Simulation summary

SnTiNb2S8 [C2], sheet, 2 layers by r²SCAN+SOC -> calculated band-gap energy 0.0 eV